DFT results

Compound; Symmetry; Case; Theory; Remark; N(E) within ~0.4 eV of E_F [states/eV per atom]
rock-salt InAs; Fm-3m; Si substituting for As, 1 in 16; hybrid DFT (HSE06); -; 0.475
NbW₂S₃Se₃; P3m1; Sb at the Nb position (Sb_Nb), 1/4 substitution; r2SCAN+rVV10; -; 0.152
Hf₃Zr₄TaN₈; P3m1; O at the N position (O_N) (site 3 of 8), 12.5% O-doped; mBEEF; -; 0.304
Ca₃Au₈Sn₃; P-1; -; DFT (r2SCAN); -; 0.362
WMoSi₄C₆; P3m1; B at the Si position (B_Si) (site 1 of 4), 1/16 substitution; BEEF-vdW; -; 0.314
Ti₅Sn₃; P6₃/mcm; Lu at the Ti position (Lu_Ti) (8-fold site), 1/20 substitution; optB88-vdW; -; 0.997
TaW₄Ir₅; P4/mmm; -; MS0; -; 0.510
CsCl-type VRu; -; Mo at the Ru position (Mo_Ru), 1/16 substitution; hybrid DFT (HSE06); -; 0.730
SrLa₅In₆; Immm; -; DFT (r2SCAN); -; 0.642
Sr₂Cu₃O₅; Cmmm; S at the O position (S_O) (site 2 of 3), 1/20 substitution; HISS; -; 0.110
Ru5Pt3Al8; Pm-3m; -; hybrid DFT (HSE06); doubtful; 0.134
Ti₂Ru; I4/mmm; Mo at the Ti position (Mo_Ti), 1/18 substitution; hybrid DFT (HSE06); -; 0.643
tin ditelluride (SnTe₂); Pa-3; -; optPBE-vdW; doubtful: the average over energy may be far from the value at the Fermi level itself, and can even change the other way; 0.461
MoIr₃; P6₃/mmc; Sr at the Mo position (Sr_Mo), 1/6 substitution; DFT (r2SCAN); -; 0.524
ScPt₆Al; P4/mmm; neutral Al antisite on the Sc site (Al_Sc), 32 atoms/cell; DFT (PBEsol); -; 0.556
Hf₃Pt₄Si₄; C2/m; Sb at the Si position (Sb_Si) (next to 3 Hf and 6 Pt), 1/12 substitution; mBEEF; -; 0.304